{"formula": "HfO₃Tl₂", "sg": "P2₁/m", "case": "Alᵢ", "xc": "a hydrogen-like model (on r²SCAN+rVV10's band mass)", "remark": "a hydrogen-like estimate", "depth of the defect donor level from the conduction band edge (HSE06 hybrid functional) [eV]": 0.01, "HSE06 ionization energy of the deepest defect level, measured from the nearer band edge [eV]": 0.09}
{"formula": "I-copper(I) tetrathiomolybdate", "case": "Ag_{Mo}", "xc": "the study of a defect in HSE06 (with r²SCAN+rVV10's lattice and size correction)", "depth of the defect donor level from the conduction band edge (HSE06 hybrid functional) [eV]": 1.45, "HSE06 acceptor ionisation energy of the defect, measured from the top of the valence band [eV]": 1.00, "HSE06 ionization energy of the deepest defect level, measured from the nearer band edge [eV]": 0.98}
{"formula": "ordered InSb₀.₅As₀.₅", "sg": "P-4m2", "case": "Os_{In}", "xc": "a hydrogen-like model (on r²SCAN+rVV10's band mass)", "remark": "a hydrogen-like estimate", "depth of the defect donor level from the conduction band edge (HSE06 hybrid functional) [eV]": 0.00, "HSE06 ionization energy of the deepest defect level, measured from the nearer band edge [eV]": 0.00}
{"formula": "Ag₂HfO₆Te", "sg": "R3", "case": "N_{O}", "xc": "the study of a defect in HSE06 (with r²SCAN's lattice and size correction)", "depth of the defect donor level from the conduction band edge (HSE06 hybrid functional) [eV]": 1.95, "HSE06 acceptor ionisation energy of the defect, measured from the top of the valence band [eV]": 1.42, "HSE06 ionization energy of the deepest defect level, measured from the nearer band edge [eV]": 1.05}
{"formula": "CdS₃Zn₂", "sg": "Cc", "case": "In_{Cd}", "xc": "a hydrogen-like model (on r²SCAN's band mass)", "remark": "a hydrogen-like estimate", "depth of the defect donor level from the conduction band edge (HSE06 hybrid functional) [eV]": 0.03, "HSE06 ionization energy of the deepest defect level, measured from the nearer band edge [eV]": 0.03}
{"formula": "Al₂InN₃", "sg": "Cmc2₁", "case": "Cl_{N}", "xc": "a hydrogen-like model (on r²SCAN's band mass)", "remark": "a hydrogen-like estimate", "depth of the defect donor level from the conduction band edge (HSE06 hybrid functional) [eV]": 0.04, "HSE06 ionization energy of the deepest defect level, measured from the nearer band edge [eV]": 0.16}
{"formula": "calcium-ferrite-type CaGa2O4", "sg": "Pnma", "case": "K on Ca's site", "xc": "the study of a defect in HSE06 (with r²SCAN's lattice and size correction)", "depth of the defect donor level from the conduction band edge (HSE06 hybrid functional) [eV]": 3.96, "HSE06 acceptor ionisation energy of the defect, measured from the top of the valence band [eV]": 1.13, "HSE06 ionization energy of the deepest defect level, measured from the nearer band edge [eV]": 1.13}
{"formula": "Hf3ZrO8", "sg": "P-1", "case": "Sb on Hf's site", "xc": "the study of a defect in HSE06 (with r²SCAN's lattice and size correction)", "depth of the defect donor level from the conduction band edge (HSE06 hybrid functional) [eV]": 2.39, "HSE06 acceptor ionisation energy of the defect, measured from the top of the valence band [eV]": 3.15, "HSE06 ionization energy of the deepest defect level, measured from the nearer band edge [eV]": 2.39}
{"formula": "Be2GeSiN4", "sg": "I-4", "case": "Si vacancy", "xc": "the study of a defect in HSE06 (with r²SCAN's lattice and size correction)", "depth of the defect donor level from the conduction band edge (HSE06 hybrid functional) [eV]": 2.65, "HSE06 acceptor ionisation energy of the defect, measured from the top of the valence band [eV]": 2.88, "HSE06 ionization energy of the deepest defect level, measured from the nearer band edge [eV]": 2.08}
{"formula": "O₃SiSn", "sg": "P2/c", "case": "Cl_{O}", "xc": "the study of a defect in HSE06 (with r²SCAN's lattice and size correction)", "depth of the defect donor level from the conduction band edge (HSE06 hybrid functional) [eV]": 0.75, "HSE06 acceptor ionisation energy of the defect, measured from the top of the valence band [eV]": 2.74, "HSE06 ionization energy of the deepest defect level, measured from the nearer band edge [eV]": 0.75}
{"formula": "O₂₄Ti₇Zr₅", "sg": "Pc", "case": "Mo_{Zr}", "xc": "the study of a defect in HSE06 (in r²SCAN's lattice)", "depth of the defect donor level from the conduction band edge (HSE06 hybrid functional) [eV]": 1.56, "HSE06 acceptor ionisation energy of the defect, measured from the top of the valence band [eV]": 3.79, "HSE06 ionization energy of the deepest defect level, measured from the nearer band edge [eV]": 1.95}
{"formula": "BaO₁₂Sr₃Ti₄", "sg": "I4mm", "case": "vanadium substitutional on Sr", "xc": "the study of a defect in HSE06 (with r²SCAN's lattice and size correction)", "depth of the defect donor level from the conduction band edge (HSE06 hybrid functional) [eV]": 0.78, "HSE06 ionization energy of the deepest defect level, measured from the nearer band edge [eV]": 1.67}
{"formula": "B₂CaHfO₆", "sg": "R-3", "case": "Sb_{Hf}", "xc": "the study of a defect in HSE06 (with r²SCAN's lattice and size correction)", "depth of the defect donor level from the conduction band edge (HSE06 hybrid functional) [eV]": 3.02, "HSE06 acceptor ionisation energy of the defect, measured from the top of the valence band [eV]": 3.97, "HSE06 ionization energy of the deepest defect level, measured from the nearer band edge [eV]": 3.02}
{"formula": "Bi4Sb2S9", "sg": "C2/c", "case": "Ti on Bi's site", "xc": "the study of a defect in HSE06 (with r²SCAN+rVV10's lattice and size correction)", "depth of the defect donor level from the conduction band edge (HSE06 hybrid functional) [eV]": 0.90, "HSE06 acceptor ionisation energy of the defect, measured from the top of the valence band [eV]": 1.82, "HSE06 ionization energy of the deepest defect level, measured from the nearer band edge [eV]": 0.90}
{"formula": "Li2TaNbO6", "sg": "R3", "case": "interstitial Nb", "xc": "the study of a defect in HSE06 (with r²SCAN's lattice and size correction)", "depth of the defect donor level from the conduction band edge (HSE06 hybrid functional) [eV]": 0.78, "HSE06 acceptor ionisation energy of the defect, measured from the top of the valence band [eV]": 4.37, "HSE06 ionization energy of the deepest defect level, measured from the nearer band edge [eV]": 1.63}
{"formula": "chalcopyrite CdSb₂Sn", "case": "Y_{Cd}", "xc": "a hydrogen-like model (on r²SCAN's band mass)", "remark": "a hydrogen-like estimate", "depth of the defect donor level from the conduction band edge (HSE06 hybrid functional) [eV]": 0.00, "HSE06 ionization energy of the deepest defect level, measured from the nearer band edge [eV]": 0.00}
{"formula": "ordered Sc₂Se₀.₅S₂.₅", "sg": "C2/m", "case": "Scᵢ", "xc": "a hydrogen-like model (on r²SCAN's band mass)", "remark": "a hydrogen-like estimate", "depth of the defect donor level from the conduction band edge (HSE06 hybrid functional) [eV]": 0.02, "HSE06 ionization energy of the deepest defect level, measured from the nearer band edge [eV]": 0.16}
{"formula": "ordered Hf₀.₅Zr₀.₅O₂", "sg": "P-1", "case": "I_{Zr}", "xc": "the study of a defect in HSE06 (with r²SCAN's lattice and size correction)", "depth of the defect donor level from the conduction band edge (HSE06 hybrid functional) [eV]": 2.36, "HSE06 acceptor ionisation energy of the defect, measured from the top of the valence band [eV]": 3.07, "HSE06 ionization energy of the deepest defect level, measured from the nearer band edge [eV]": 2.36}
{"formula": "Cu2Ga2Te3S", "sg": "C2", "case": "Fe on Cu's site", "xc": "the study of a defect in HSE06 (with r²SCAN+rVV10's lattice and size correction)", "depth of the defect donor level from the conduction band edge (HSE06 hybrid functional) [eV]": 0.82, "HSE06 ionization energy of the deepest defect level, measured from the nearer band edge [eV]": 0.74}
{"formula": "K₄O₁₂SrU₃", "sg": "Im-3m", "case": "Y_{Sr}", "xc": "the study of a defect in HSE06 (with r²SCAN's lattice and size correction)", "depth of the defect donor level from the conduction band edge (HSE06 hybrid functional) [eV]": 1.41, "HSE06 ionization energy of the deepest defect level, measured from the nearer band edge [eV]": 1.41}
{"formula": "BeP₄Si₂Zn", "sg": "I-4", "case": "Ga_{Be}", "xc": "a hydrogen-like model (on r²SCAN's band mass)", "remark": "a hydrogen-like estimate", "depth of the defect donor level from the conduction band edge (HSE06 hybrid functional) [eV]": 0.05, "HSE06 ionization energy of the deepest defect level, measured from the nearer band edge [eV]": 0.05}
{"formula": "In₂O₅Sn", "sg": "Pnma", "case": "Nb_{Sn}", "xc": "a hydrogen-like model (on r²SCAN's band mass)", "remark": "a hydrogen-like estimate", "depth of the defect donor level from the conduction band edge (HSE06 hybrid functional) [eV]": 0.01, "HSE06 ionization energy of the deepest defect level, measured from the nearer band edge [eV]": 0.01}
{"formula": "Cd2Sn2Sb3As", "sg": "C2", "case": "interstitial H", "xc": "a hydrogen-like model (on r²SCAN+rVV10's band mass)", "remark": "a hydrogen-like estimate", "depth of the defect donor level from the conduction band edge (HSE06 hybrid functional) [eV]": 0.00, "HSE06 ionization energy of the deepest defect level, measured from the nearer band edge [eV]": 0.00}
{"formula": "scheelite-type ScVO4", "sg": "I41/a", "case": "Sc vacancy", "xc": "the study of a defect in HSE06 (with r²SCAN's lattice and size correction)", "depth of the defect donor level from the conduction band edge (HSE06 hybrid functional) [eV]": 2.78, "HSE06 acceptor ionisation energy of the defect, measured from the top of the valence band [eV]": 1.32, "HSE06 ionization energy of the deepest defect level, measured from the nearer band edge [eV]": 1.49}